Calculated properties

With PET-OMat-S (machine-learned potential), we obtain for Ni$_3$Sn$_2$Bi$_2$ (space group C2/m) (+1.5% biaxial strain in the (001) plane) an elastic strain energy of 2.992 meV per atom and an avg. in-plane stress (+ = tension) of 1.577 GPa.
With SevenNet-0 (machine-learned potential), we obtain for Pb$_2$TiTaO$_6$ (space group P4/mmm) an E$_{form}$ of -2.2 eV/atom.